SnSSe (Pmc2₁)
functional: r2SCAN
remark: doubtful: it includes the strain energy of another functional's geometry
energy of formation: -0.5 eV/atom

Zn₅CoSc₆ (Immm)
functional: PET-OMat-S (machine-learned potential)
energy of formation: -0.4 eV/atom

InAlS₂ (R3̄m)
functional: PBEsol
energy of formation: -0.8 eV/atom

HfCdMg₃O₆ (R3m)
functional: LDA
remark: doubtful: it includes the strain energy of another functional's geometry
energy of formation: -2.6 eV/atom

TeSe (P1)
functional: RPA@r²SCAN
remark: doubtful: it includes the strain energy of another functional's geometry
energy of formation: 0.0 eV/atom

Cu2HfSSe2 (C2/m)
functional: LDA
remark: doubtful: it includes the strain energy of another functional's geometry
energy of formation: -0.8 eV/atom

SnBr₂ (tin dibromide) (Pnma)
functional: rev-vdW-DF2
energy of formation: -1.0 eV/atom
experiment: formation enthalpy = -62.15 kcal/mol (298 K)

Pt₄TaSr₂Si₃ (P4̄m2)
functional: PBEsol
energy of formation: -0.8 eV/atom